[r²SCAN+rVV10] Hg₃TiO₂F₆ (#166): hole effective mass in the ab plane = 1.4 m₀, effective mass of holes in the c direction = 12 m₀